First-principles data

PBEsol on HSE06 geometries gives a Si vacancy with added 4 H (charge 0; 1.9 Å into the 4H-SiC from the interface; nearest its centre are H at 1.0 Å, H at 1.0 Å and H at 1.2 Å) in a stack of SiO$_{2}$/4H-SiC(11$\bar{2}$0) structure after nitridation (remark: atoms' shifts narrowly missed their lab check; one small model of the interface) a defect-induced initial-state N 1s core-level shift for one atom 1.8 Å from the defect center of -0.01 eV, a defect-induced initial-state C 1s core-level shift for one atom 2.0 Å from the defect center of -0.32 eV, a defect-induced initial-state C 1s core-level shift for one atom 2.1 Å from the defect center of -0.35 eV, a defect-induced initial-state C 1s core-level shift for one atom 2.3 Å from the defect center of -0.26 eV, an average initial-state Si 2p BE shift due to the defect for 2 atoms 2.9 Å from its center of -0.06 eV and a defect-induced initial-state Si 2p core-level shift for one atom 3.0 Å from the defect center of -0.05 eV.
PBEsol on HSE06 geometries predicts that an N vacancy (charge +1; 1.5 Å into the Al0.25Ga0.75N from the interface at the Ga face (0001) of Al0.25Ga0.75N; nearest its centre are O at 0.1 Å, Al at 1.9 Å and Ga at 2.0 Å) in a stack of Al2O3 on Al0.25Ga0.75N(0001) (remark: atoms' shifts narrowly missed their lab check; one small model of the interface; the glass has partly ordered; includes a wider rearrangement of the stack; atoms move off their sites) has a mean initial-state N 1s core-level shift (CLS) in binding energy due to the defect for 2 atoms at 3.1 Å from its centre (lower in value of 2 inequivalent sets there) of 0.17 eV, a defect-induced N 1s BE shift without final-state effects (mean of 3 atoms 3.1 Å from the defect center, higher signed value of the 2 site types there) of 0.24 eV, a defect-induced chemical shift of the nitrogen 1s binding energy (initial state, one atom, 3rd highest value among 3 environments at 3.2 Å from the defect centre) of -0.05 eV, an initial-state ΔBE(N 1s) due to the defect (single atom, 2nd highest ΔBE of 3 site types 3.2 Å from defect center) of 0.19 eV, an initial-state N 1s core-level shift (CLS) in binding energy due to the defect for a single atom at 3.2 Å from its centre (highest in value of 3 inequivalent sites there) of 0.26 eV and a defect-induced initial-state O 1s core-level shift for one atom 3.3 Å from the defect center of 0.09 eV.